DFT results

## wurtzite AlN (P63mc), Si on Al's site next to a vacancy of N, charge -3, spin 1/2, about Cs symmetry, nucleus: Al with 4 N at 1.81 to 1.93 Å, 3.24 Å from the atom with the most spin, mean of 2 alike
HSE06 results
remark: the isotropic part lacks core polarization
smallest-magnitude principal value of the ²⁷Al hyperfine tensor: -4.16 MHz
intermediate-magnitude principal component of A(²⁷Al): -4.70 MHz
²⁷Al principal hyperfine constant A_ii (largest in magnitude): -5.04 MHz

## β-Ga2O3(010) (clean surface), etch step *OH + *OH → *O + H2O(g) (H2O forming from OH and a neighbouring OH; once the site has reacted with 2 HCl), 1.37 nm² surface cell
RPBE//r2SCAN+rVV10 results
remark: not checked against measurements; the initial surface may have a lower form; the surface is metastable, as it has a lower form
ΔE_r (final state: separated products): 2.00 eV
energy change to the adsorbed products prior to desorption: 1.03 eV

## the gas-phase reaction InMe2(SiCl3) → InMe2 + SiCl3
a collision-limit estimate on ωB97M-V//PBE0-D3(BJ) results
remark: not checked against measurements
upper-bound log10 k(p→∞) at 200 °C, with k in s⁻¹: -11.8
upper-bound log10 k(p→∞) at 300 °C, with k in s⁻¹: -6.3
upper-bound log10 k(p→∞) at 400 °C, with k in s⁻¹: -2.5

## monoclinic HfO2 (P2_1/c, No. 14), Si_{Hf}–C_{O} pair, charge -1, spin 1/2, on the O site with 4 Hf at a mean 2.20 Å, about C1 symmetry, nucleus: Si with 3 O at 1.66 to 1.74 Å and 1 C at 1.85 Å, part of the defect, 1.85 Å from the atom with the most spin
PBEsol on HSE06 geometries results
remark: this charge is never the stable one
Voronoi spin population of the atom: 0.003 electrons

## Re (P6_3/mmc, No. 194), Ir solute
optB86b-vdW on r2SCAN geometries results
remark: the same calculation in r2SCAN missed its lab check on differences between solutes
activation energy for vacancy-mediated diffusion at equilibrium, referenced to the most stable site: 5.63 eV

## addition CrO2Cl2(g) + SiH2Cl2(g) → CrO(SiH2ClO)Cl3(g)
r2SCAN-D4//ωB97X-D3(BJ) results
remark: not checked against measurements
ΔH_r(T = 298 K): 57.3 kJ/mol

## ordered PbZr0.5Ti0.5O3 (R3m, No. 160), Ca_{Ti} defect
r²SCAN results
remark: this charge state isn't settled
nearest-neighbour Ca–O distance, charge state +2: 2.18 Å
displacement of Ca from the lattice site in charge state +2: 0.04 Å
nearest-neighbour Ca–O distance, charge state -1: 2.21 Å
displacement of Ca from the lattice site in charge state -1: 0.03 Å
nearest-neighbour Ca–O distance, charge state -2: 2.20 Å
displacement of Ca from the lattice site in charge state -2: 0.01 Å

## intermediate 3 for the HF-mediated scission of the Si–O bond in Si(OH)F2–OSiH3 (model cluster for SiO2) in water, 1 further explicit water, etchant at 1 mol/L, associative path; at this point: adduct
B3LYP-D4/C-PCM results
Si–O_LG distance (LG: leaving group): 1.876 Å